Calculated properties

tetragonal AlCuPt2 (#123), Ag atom occupying an Al lattice site (Ag_Al), sublattice concentration 1/8 by r²SCAN -> substitution energy E_sub 2.60 eV
orthorhombic CuPd2Ca2 (#71), neutral Ca vacancy (V_Ca), 30-atom simulation cell, with respect to the elemental phases by PET-MAD-S 1.6 (machine-learned potential) -> E_f 2.50 eV
orthorhombic Al4VO7 (#63) by mBEEF -> largest on-site spin moment 2.716 μB
SiGe (R3), Sb substituting for Ge (next to 2 Ge and 2 Si), 1 in 16 by PBEsol -> density of electronic states g(E) within roughly 0.4 eV on either side of the Fermi level 0.244 states/eV per atom